Calculations on ordered Sb1.5As2.5Ga (R3m) with HSE06 yield a calculated electronic band gap of 0.00 eV.